First-principles data

Within r2SCAN+rVV10, Na2SnBi3 (Pmn21) is found to have a bulk modulus of 26 GPa.
Nb2VO4 (Cm) was studied in r2SCAN+U, where its bulk modulus equals 175 GPa.
Within r²SCAN, BaSr4MgSiTe4 (P4/nmm) is found to have a bulk modulus of 34 GPa.
CsY6Bi2Te5 (P3m1) was studied in r²SCAN, where its bulk modulus equals 48 GPa.
Within r²SCAN, RbRu2O6 (Fd-3m) is found to have a bulk modulus of 126 GPa.
Within r²SCAN, Zr2Si3 (Pmmn) is found to have a bulk modulus of 136 GPa.
Fe2O3 (Imm2) was studied in r2SCAN+U, where its bulk modulus equals 70 GPa. When Fe2O3 (R-3c) is measured, the bulk modulus is 206.6 GPa (adiabatic).
Within r²SCAN, ZrRhSn (Cm) is found to have a bulk modulus of 132 GPa.
Li2InGa2Ge2As (P3m1) was studied in r2SCAN+rVV10, where its bulk modulus equals 59 GPa.
Within r²SCAN, CoAl(BO3)2 (P21/c) is found to have a bulk modulus of 234 GPa.
Ag2CdGeS4 (Pmn21) was studied in r²SCAN, where its bulk modulus equals 59 GPa.
Within r²SCAN, LaSiI (P-3m1) is found to have a bulk modulus of 21 GPa.